The etch step (*Ge)2(*GeH)GeBr + H2O(g) → (*Ge)2GeBr(OH) + *GeH2 (H2O breaking the Ge-Ge dimer bond) on H/Ge(100)-(2×1) with H-Ge-Ge-H dimers (1.28 nm² cell) was studied in r2SCAN+rVV10, where its Ge-O distance at the transition state (a bond that the reaction forms) equals 2.08 Å, its Ge-H distance at the transition state (a bond that the reaction forms) equals 2.18 Å, its scissile O–H bond length in the transition structure equals 1.01 Å and its scissile Ge–Ge bond length in the transition-state geometry equals 3.31 Å.